Simulation summary

[r2SCAN shifted to the HSE06 gap] thallium yttrium molybdenum oxide (TlYMo2O8) (P-3m1): ordinary refractive index at 589 nm = 1.92, refractive index n in the crystallographic c direction at λ = 589 nm = 1.96
[r2SCAN+U shifted to the HSE06 gap] thallium molybdenum fluoride (Tl2MoF6) (P-3m1): ordinary refractive index at 589 nm = 1.87, refractive index n in the crystallographic c direction at λ = 589 nm = 1.84
[r2SCAN shifted to the HSE06 gap] TlRa2LaCu2O7 (Pmm2): refractive index along the a axis at 589 nm = 2.74, refractive index nb at 589 nm = 2.29, refractive index n in the crystallographic c direction at λ = 589 nm = 2.75
[r2SCAN+rVV10 shifted to the HSE06 gap] AcSCl (P2_1/c): refractive index at 589 nm normal to the bc plane = 2.03, refractive index n in the crystallographic c direction at λ = 589 nm = 2.11, refractive index nb at 589 nm = 2.12
[r2SCAN+rVV10 shifted to the HSE06 gap] HoCl2F (Immm): refractive index along the a axis at 589 nm = 1.79, refractive index nb at 589 nm = 1.61, refractive index n in the crystallographic c direction at λ = 589 nm = 1.73
[r2SCAN+rVV10 shifted to the HSE06 gap] C18H26N4NiO4 (P-1): principal refractive index at 589 nm (axis inclined 29° to c) = 1.57, index of refraction at 589 nm along a principal axis tilted 32° from b = 1.73, RI at 589 nm (vibration direction 38° from a) = 1.84
[r2SCAN+rVV10 shifted to the HSE06 gap] BeSb2F12 (P1): principal refractive index at 589 nm (axis inclined 7° to c) = 1.47, RI at 589 nm (vibration direction 27° from a) = 1.48, index of refraction at 589 nm along a principal axis tilted 41° from b = 1.48
[r2SCAN shifted to the HSE06 gap] RbIrIO6 (P312): ordinary refractive index at 589 nm = 2.12, refractive index n in the crystallographic c direction at λ = 589 nm = 1.87
[r2SCAN shifted to the HSE06 gap] protactinium niobium oxide (PaNbO5) (P222_1): refractive index along the a axis at 589 nm = 2.26, refractive index nb at 589 nm = 2.16, refractive index n in the crystallographic c direction at λ = 589 nm = 2.15
[r2SCAN+rVV10 shifted to the HSE06 gap] cesium strontium protactinium sulfide (CsSr2PaS5) (Immm): refractive index along the a axis at 589 nm = 2.36, refractive index nb at 589 nm = 2.32, refractive index n in the crystallographic c direction at λ = 589 nm = 2.42
[r2SCAN shifted to the HSE06 gap] sodium copper zirconium selenide (NaCuZrSe3) (Pnma): refractive index along the a axis at 589 nm = 2.90, refractive index nb at 589 nm = 3.50, refractive index n in the crystallographic c direction at λ = 589 nm = 3.55
[r2SCAN+rVV10 shifted to the HSE06 gap] Cu2HgI2Cl2 (P2): refractive index nb at 589 nm = 2.31, RI at 589 nm (vibration direction 39° from a) = 2.33, principal refractive index at 589 nm (axis inclined 33° to c) = 3.24
[r2SCAN+U+rVV10 shifted to the HSE06 gap] potassium thallium vanadium chloride (KTl3V2Cl9) (C2/m): principal refractive index at 589 nm (axis inclined 32° to c) = 1.91, refractive index nb at 589 nm = 2.05, RI at 589 nm (vibration direction 31° from a) = 2.06
[r2SCAN+U shifted to the HSE06 gap] iron vanadium oxide (FeV2O6) (C2/m): refractive index n in the crystallographic c direction at λ = 589 nm = 2.50, refractive index nb at 589 nm = 2.57, refractive index at 589 nm normal to the bc plane = 2.84
[r2SCAN shifted to the HSE06 gap] titanium dioxide (Pnma): refractive index along the a axis at 589 nm = 2.00, refractive index nb at 589 nm = 1.96, refractive index n in the crystallographic c direction at λ = 589 nm = 1.97; vs measured: TiO2 (rutile, P42/mnm): refractive index 2.6158 (single crystal, at 589 nm, in the basal plane, natural crystal, relative to air), refractive index 2.71 (at 1529.6 nm, along c)
[r2SCAN shifted to the HSE06 gap] sodium lithium scandium fluoride (NaLiScF5) (C2/c): refractive index n in the crystallographic c direction at λ = 589 nm = 1.39, refractive index nb at 589 nm = 1.41, refractive index at 589 nm normal to the bc plane = 1.42